orthorhombic Nb6AsSe2 (Pnnm) by RPBE (remark: +3.12 eV on another face) => adsorption energy of C less that of O by RPBE 2.76 eV